Formula  Space group  Case  Functional  Result  experimental value
GaAlSiO5  P-1, No. 2  -  r2SCAN meta-GGA  density 4.43 g/cm³; energy above competing phases 26 meV/atom; cohesive energy 5.96 eV/atom  -
Ca6AlSbO2  P4/mmm, No. 123  (111) slab  r2SCAN meta-GGA  surface energy 0.87 J/m²  -
potassium orthotungstate  C2/m, No. 12  -  r2SCAN meta-GGA  formation energy -2.37 eV per atom  formation enthalpy = -1581.6 kJ/mol, or -2.3417 eV/atom (monoclinic, 298 K)
BaNi2Ge2  I4/mmm, No. 139  (103) slab, spin-unpolarized  GGA-PBE  surface energy 0.64 J/m²  -